Stillinger-Weber (force field) run on rhombohedral Cd5Hg3S7Se in R3m, #160 finished: volume per atom = 25 Å3/atom
GFN1-xTB (tight binding) run on trigonal ordered In0.5Ga0.5P in P3m1, #156, ε_biax = +1.5% in the (0001) plane finished: E(ε) − E(0) = 4.477 meV/atom, mean in-plane stress (negative in compression) = 1.965 GPa
PBE run on trigonal InNO4 in P3_221, #154, -3% axial strain along [11-20] at fixed cross-section finished: conduction-band effective mass = 0.32 m0
r2SCAN run on zirconium tin sulfide Zr3SnS8, two-dimensional structure finished: computed smallest direct gap = 0.397 eV
HSE06@PBE run on monoclinic ordered Sn0.25Ge0.375Si0.375 in Cm, #8 finished: computed smallest direct gap = 0.699 eV
r2SCAN+SOC run on D023 Pd3Tl finished: computed band gap Eg = 0.0 eV
r2SCAN run on monoclinic ordered W0.5Mo0.5O2 in Cm, #8 (remark: doubtful: it includes the strain energy of another functional's geometry) finished: formation energy from the elements = -2.1 eV per atom
PBE+D3(BJ) run on trigonal TiPt3S6Se2 in P3m1, #156, ε_biax = +2.4% in the (0001) plane finished: E(ε) − E(0) = 12.14 meV/atom, mean in-plane stress (negative in compression) = 4.410 GPa